DFT results

Compound & Case & Theory & Remark & Result \\
\hline
amorphous Ti30Al45N25 (a-Ti30Al45N25) & from a melt-quench simulation & PBEsol & its elements have begun to separate, so it may depend on the cell's size; a learned potential made the glass & shortest distance from N to the nearest N 2.47 Å; shortest distance from N to the nearest Ti 1.87 Å; shortest distance from N to the nearest Al 1.82 Å; shortest distance from Ti to the nearest Ti 2.64 Å; shortest distance from Ti to the nearest Al 2.53 Å; shortest distance from Al to the nearest Al 2.48 Å \\
amorphous Mo54Si36N10 (a-Mo54Si36N10) & from a melt-quench simulation & PBEsol & a learned potential made the glass & shortest distance from N to the nearest N 2.51 Å; shortest distance from N to the nearest Si 1.73 Å; shortest distance from N to the nearest Mo 1.94 Å; shortest distance from Si to the nearest Si 2.31 Å; shortest distance from Si to the nearest Mo 2.37 Å; shortest distance from Mo to the nearest Mo 2.48 Å \\